DFT results

[HSE06] Ru5Co (space group Amm2): net magnetization = 0.4 μ_B/atom